Calculated properties

a free-standing (100) film of 4 cation layers cut from polar orthorhombic (Pca21) HfO2, polar axis c, with 2 H2O taken up on each face per 25 Å² cell / HSE06 on r²SCAN+rVV10 geometries (remark: not checked against measurements; sensitive to the arrangement of H; the k-mesh can miss a band edge) / two-surface average ionization energy (IE) 6.77 eV / electron affinity averaged over both surfaces 0.69 eV / calculated band gap (counting any surface states) 6.1 eV
Rh6/Cu(111), most stable configuration found, no reaction with the surface / r²SCAN+rVV10 (remark: this method missed its lab check) / energy gain per atom on clustering of isolated adatoms (positive if clustering is favorable) 1.15 eV / formation energy per atom with respect to bulk metal 1.17 eV / cohesive energy per atom of the adsorbed cluster, including its bonding to the surface, vs. free atoms (positive = bound) 4.62 eV / fragmentation energy, N → 4 + 2 atoms, both fragments adsorbed 1.79 eV / fragmentation energy, N → 3 + 3 atoms, both fragments adsorbed 2.09 eV
two-atom system of uncharged Zn and Kr in free space, lowest-energy state found, classical scattering from the repulsive branch, as a function of c.m. collision energy / scalar-relativistic PBE0 (remark: not checked against measurements) / elastic momentum-transfer cross section Q_m at 100 eV 3.97 Å² / elastic momentum-transfer cross section Q_m at 300 eV 2.43 Å² / elastic momentum-transfer cross section Q_m at 1000 eV 1.37 Å² / elastic momentum-transfer cross section Q_m at 3000 eV 0.707 Å²
gas-phase ion-pair formation e⁻ + Ga(C5Me5)Me → GaMe⁺ + C5Me5⁻ + e⁻ / B2GP-PLYP-D3(BJ)//ωB97X-D3(BJ) (remark: not checked against measurements) / thermochemical threshold E_th(0 K) 7.68 eV
sapphire (alumina), substitutional Hf on the Al site, uncharged, 1 unpaired spin per defect, 1×10^20 defects per cm³, mean over directions / HSE06 (partly with r²SCAN force constants) + T-matrix and Boltzmann transport (remark: the same calculation in r2SCAN missed its lab check; leaves out scattering by the defect's spin or reorientation; may not be converged in the phonon mesh; the force constants are rough) / reduction in lattice thermal conductivity at 300 K 35 % / extra thermal resistivity at T = 300 K 14 m K/kW
pristine molybdenum (110) substrate, C atom (in C2H6Si; bonded to 3 H and Si, and to Mo of the surface) of the adsorbed product of the step SiMe3* → SiMe2* + Me* (earlier: SiMe3(NMe2) dissociates at its bond to NMe2), coverage = 0.89/nm2 / PBEsol ΔSCF on r²SCAN+rVV10 geometries (remark: not checked against measurements; the product may have lower forms) / C 1s BE shift from C attached to 3 H and one Si in TMSDMA vapor, after addition of the adsorbate-free substrate's work function -1.00 eV
diamond cubic Si (Fd-3m), As on Si's site next to interstitial C, charge 0, spin 1/2, about Cs symmetry, nucleus: Si with 4 Si at 2.35 to 2.36 Å, 5.38 Å from the atom with the most spin, mean of 2 alike / DD-PBE0 on HSE06 geometries (remark: sensitive to the k-mesh) / site spin magnetisation (Voronoi-cell integration) 0.011 electrons
reaction Sc(Me-amd)(Cp)* → Sc(Cp)* + Me-amd* on Al/Sc-terminated Al3Sc(111), Me-amd: N,N'-dimethylacetamidinate / r²SCAN+rVV10//rev-vdW-DF2 (remark: the same calculation in rev-vdW-DF2 missed its lab check; no saddle, and the path may rise further) / barrier along the proposed path, relative to the adsorbed reactant 0.62 eV
aqueous-phase ligand substitution [Co(H₂O)₆]²⁺ + C₄H₄O₆²⁻ → [Co(C₄H₄O₆)(H₂O)₃] + 3 H₂O, ligand, in any protonation state: L-tartrate / PBE0-D3(BJ)/SMD//B3LYP-D4 with no outer waters (remark: the same calculation in ωB97M-V/SMD missed its lab check; the method's mean absolute error on like measurements is 8.8 log units) / log10 K_assoc at T = 25 °C 10.3
H-transfer step from adsorbed NH₂N to the Ru(0001) surface, NH₂N* → NHN* + H* / rev-vdW-DF2 (remark: this method missed its lab check) / activation energy from the adsorbed reactant 1.07 eV
one Co atom on free-standing graphene with a 555-777 divacancy / r²SCAN+rVV10 (remark: this method missed its lab check) / E_ads at the most favorable site, referenced to the isolated atom, positive for binding 2.15 eV / ΔE_TS for atom permeation, referenced to the gas-phase atom -0.21 eV / E_f at the lowest-energy site (μ_Co = bulk Co) 2.75 eV / energy at the through-sheet saddle point with respect to bulk cobalt 4.69 eV / ΔE at the most stable site, relative to an adatom on the defect-free sheet -1.32 eV / energy relative to an adatom on the pristine sheet at the transition state for passing through 0.62 eV
single Ru adatom on the Pd(100) surface / r²SCAN+rVV10 (remark: this method missed its lab check on metal adatoms; the slab's magnetism may be an artefact) / adatom binding energy relative to the free atom (negative = bound) -4.987 eV
F_O defect in a-In-Ga-Zn-O with a cation ratio of In:Ga:Zn = 2:3:1, O position with first-shell Ga at 1.84, 1.85 Å and In at 2.16 Å in the undefected host, E_F at the CB minimum, (1/2)F₂ and (1/2)O₂ as energy references / HISS (remark: a learned potential made the glass; not checked against measurements; one site in one model) / E_form, charge state +1 0.28 eV
reaction Ti(CH3)2Cp2* → Ti(cyclo[CCHCHCHCH])(CH3)2(Cp)* + H* on Si-terminated C49-TiSi2(021) (axes a < c < b) / r²SCAN+rVV10//rev-vdW-DF2 (remark: the same calculation in rev-vdW-DF2 missed its lab check; the barrier may be far too high, as the path may not begin at the reactant's lowest pose) / activation energy from the adsorbed reactant 1.60 eV / transition-state energy relative to the gas-phase reactant 0.19 eV
vanadium on Mo's site beside a vacancy of Te in free-standing monolayer 2H-MoTe2 / rev-vdW-DF2 (remark: such values missed their lab check) / donor level (+/0) above E_v 0.17 eV / donor ionization energy (+/0) 0.93 eV / CTL (+1/0) w.r.t. vacuum -4.91 eV / acceptor ionization energy (0/-) 0.49 eV / acceptor level (0/-) below E_c 0.62 eV / CTL (0/-1) w.r.t. vacuum -4.59 eV
Ru2Al3 (I4/mmm), Mg on Al's site, the 2a Al site / LAK + defect scattering theory (remark: not checked against measurements) / direction-averaged residual resistivity per atomic percent in the dilute limit 2.18 μΩ cm per at.%